Calculated properties

Compound	Space group	System	Method	Result
ZrGaAl2	P4/mmm	(212) surface plane	PBEsol	surface energy 1.32 J/m²
NiRh4Ga3	Pmmm	-	r2SCAN	energy of formation -0.58 eV per atom
ordered PbZr0.5Ti0.5O4	P2/c	-	r2SCAN+rVV10	net moment 0.00 μB per atom
Cu7NiO8	P4/mmm	-	r2SCAN+U	bulk modulus 127 GPa
ZnMoN2	P63mc	-	HSE06	calculated band gap 0.55 eV
CsZn2AlTe4	P3221	-	HSE06+D3	volume 31.0 Å³ per atom
Li4Ca2FeSiO8	P-42m	(001) surface plane, on: anion	r2SCAN+U	adsorption energy of H on an anion -1.87 eV
ThMg34B70	P6/m	-	PBEsol	energy of formation -0.13 eV per atom
Th2FeNiSb2	I-42d	(110) surface plane	r2SCAN+rVV10	semilocal ionisation energy 3.63 eV; semilocal electron affinity 3.03 eV
Ca2GaAlO5	Pnma	-	HSE06	energy of formation -2.79 eV per atom
Be6SiCl4F12	I-43m	-	r2SCAN	volume 14.5 Å³ per atom
Li4Ag11Al	I4/mmm	-	r2SCAN	volume 16.4 Å³ per atom
Mg8Hg4Ti8O11	P-3m1	(0001) surface	r2SCAN	work function 4.28 eV
ordered Mg0.25Cd0.5Zn0.25O	Imma	-	r2SCAN	bulk modulus 161 GPa
CaBiOBr2F	P4/nmm	-	r2SCAN	energy of formation -2.27 eV per atom
Ta5WCrC5	Cmmm	-	r2SCAN	net moment 0.00 μB per atom